Computed values

## gaseous Ru(NMe2), name: (dimethylamido)ruthenium
r2SCAN-D4//ωB97X-D3(BJ) results
remark: not checked against measurements; a ground state's spin is unsure
ionization energy (adiabatic): 6.67 eV